## LaAgAl4Ge2 (No. 166)
PET-OMat-S (machine-learned potential) results
elastic constant C44: 24.30 GPa
Poisson's ratio (Hill average): 0.329
longitudinal speed of sound in a polycrystal: 4.716 km/s
transverse speed of sound in a polycrystal: 2.382 km/s
elastic Debye temperature: 287.0 K

## ZrNi2Cu (I4/mmm)
EAM (force field) results
elastic constant C44: 71.76 GPa
Poisson's ratio (Hill average): 0.364
longitudinal speed of sound in a polycrystal: 4.495 km/s
transverse speed of sound in a polycrystal: 2.078 km/s
elastic Debye temperature: 295.3 K

## ZrTi2VN4 (No. 166)
MACE-MPA-0 (machine-learned potential) results
elastic constant C44: 145.4 GPa
Poisson's ratio (Hill average): 0.289
longitudinal speed of sound in a polycrystal: 8.344 km/s
transverse speed of sound in a polycrystal: 4.542 km/s
elastic Debye temperature: 700.4 K

## BaScP (No. 129)
PET-MAD-S 1.6 (machine-learned potential) results
elastic constant C44: 3.60 GPa
Poisson's ratio (Hill average): 0.318

## SrAg2Zn (R3m)
SevenNet-l3i5 (machine-learned potential) results
elastic constant C44: 12.31 GPa
Poisson's ratio (Hill average): 0.368
longitudinal speed of sound in a polycrystal: 3.159 km/s
transverse speed of sound in a polycrystal: 1.445 km/s
elastic Debye temperature: 166.3 K

## Ti4ZnGa11 (P4mm)
SevenNet-l3i5 (machine-learned potential) results
elastic constant C44: 21.69 GPa
Poisson's ratio (Hill average): 0.386

## WRu2Zn (No. 123)
MACE-MPA-0 (machine-learned potential) results
elastic constant C44: 125.1 GPa
Poisson's ratio (Hill average): 0.324
longitudinal speed of sound in a polycrystal: 5.288 km/s
transverse speed of sound in a polycrystal: 2.697 km/s
elastic Debye temperature: 369.9 K

## WCoGe2Si2 (No. 123)
PET-OMat-S (machine-learned potential) results
elastic constant C44: 56.84 GPa
Poisson's ratio (Hill average): 0.306

## ScAlInGaO6 (R3)
PBEsol results
elastic constant C44: 87.45 GPa
highest zone-centre vibration of the computed cell: 669.3 cm⁻¹
energy of mixing from ScIn2GaO6 and ScAl2GaO6 in the R3 structure: -3.746 meV/atom
Poisson's ratio (Hill average): 0.304
longitudinal speed of sound in a polycrystal: 7.589 km/s
transverse speed of sound in a polycrystal: 4.029 km/s

## MnCo3 (No. 139)
MEAM (force field) results
elastic constant C44: 90.08 GPa
Poisson's ratio (Hill average): 0.331
longitudinal speed of sound in a polycrystal: 5.751 km/s
transverse speed of sound in a polycrystal: 2.892 km/s
elastic Debye temperature: 431.9 K

## MnFe4Pt2Ni3 (No. 99)
PET-OMat-S (machine-learned potential) results
elastic constant C44: 109.0 GPa
Poisson's ratio (Hill average): 0.076

## BaAuIn3 (No. 107)
MACE-MPA-0 (machine-learned potential) results
elastic constant C44: 21.47 GPa
Poisson's ratio (Hill average): 0.307
longitudinal speed of sound in a polycrystal: 2.770 km/s
transverse speed of sound in a polycrystal: 1.461 km/s
elastic Debye temperature: 158.7 K

## TiAuAl (No. 107)
PET-MAD-S 1.6 (machine-learned potential) results
elastic constant C44: 79.84 GPa
Poisson's ratio (Hill average): 0.315
longitudinal speed of sound in a polycrystal: 4.530 km/s
transverse speed of sound in a polycrystal: 2.354 km/s
elastic Debye temperature: 309.5 K

## RhPdBi4 (No. 123)
PET-MAD-S 1.6 (machine-learned potential) results
elastic constant C44: 7.93 GPa
Poisson's ratio (Hill average): 0.404
longitudinal speed of sound in a polycrystal: 2.984 km/s
transverse speed of sound in a polycrystal: 1.197 km/s
elastic Debye temperature: 136.1 K

## Pt3Cu4 (R3)
PET-MAD-S 1.6 (machine-learned potential) results
elastic constant C44: 39.46 GPa
Poisson's ratio (Hill average): 0.375

## Ti2GeO6 (No. 136)
rigid-ion Morse (force field) results
elastic constant C44: 143.8 GPa
Poisson's ratio (Hill average): 0.257
longitudinal speed of sound in a polycrystal: 9.460 km/s
transverse speed of sound in a polycrystal: 5.409 km/s
elastic Debye temperature: 827.8 K

## ordered K2.5Li0.5As (No. 166)
r2SCAN results
elastic constant C44: 2.64 GPa
Poisson's ratio (Hill average): 0.321
longitudinal speed of sound in a polycrystal: 3.337 km/s
transverse speed of sound in a polycrystal: 1.712 km/s
elastic Debye temperature: 179.3 K

## Y2VAsO8 (No. 119)
PBEsol results
elastic constant C44: 53.84 GPa
Poisson's ratio (Hill average): 0.326
longitudinal speed of sound in a polycrystal: 6.768 km/s
transverse speed of sound in a polycrystal: 3.442 km/s
elastic Debye temperature: 487.4 K

## CaAg4ZnGa2 (No. 166)
PET-OMAD-S (machine-learned potential) results
elastic constant C44: 14.80 GPa
Poisson's ratio (Hill average): 0.362
longitudinal speed of sound in a polycrystal: 3.452 km/s
transverse speed of sound in a polycrystal: 1.607 km/s
elastic Debye temperature: 204.3 K

## FeCoGaSi (F-43m)
PBEsol results
elastic constant C44: 109.3 GPa
Poisson's ratio (Hill average): 0.316
longitudinal speed of sound in a polycrystal: 6.612 km/s
transverse speed of sound in a polycrystal: 3.428 km/s
elastic Debye temperature: 516.3 K

## scheelite-type CaMoO4
PET-OMat-S (machine-learned potential) results
elastic constant C44: 29.05 GPa
Poisson's ratio (Hill average): 0.309
longitudinal speed of sound in a polycrystal: 5.293 km/s
transverse speed of sound in a polycrystal: 2.784 km/s
elastic Debye temperature: 389.9 K
measured: C44 36.9 GPa (single crystal, 293 K), Poisson's ratio 0.29, longitudinal speed of sound 5.634 km/s (293 K, Hill average from single-crystal elastic constants), transverse speed of sound 3.06 km/s (293 K, Hill average from single-crystal elastic constants), Debye temperature 432.8 K (298 K, from elastic constants, Hill average from single-crystal elastic constants, ultrasonic pulse)

## In2GaPSb2 (P3m1)
PBEsol results
elastic constant C44: 23.19 GPa
Poisson's ratio (Hill average): 0.288
Vickers hardness (empirical estimate): 3.819 GPa
longitudinal speed of sound in a polycrystal: 3.970 km/s
transverse speed of sound in a polycrystal: 2.165 km/s
elastic Debye temperature: 232.8 K

## CoPt2O6 (No. 162)
PET-OMat-S (machine-learned potential) results
elastic constant C44: 58.60 GPa
Poisson's ratio (Hill average): 0.314
longitudinal speed of sound in a polycrystal: 4.788 km/s
transverse speed of sound in a polycrystal: 2.493 km/s
elastic Debye temperature: 371.8 K

## Mg4Rh2Ag3 (No. 164)
PET-MAD-S 1.6 (machine-learned potential) results
elastic constant C44: 32.79 GPa
Poisson's ratio (Hill average): 0.335
longitudinal speed of sound in a polycrystal: 4.431 km/s
transverse speed of sound in a polycrystal: 2.208 km/s
elastic Debye temperature: 291.6 K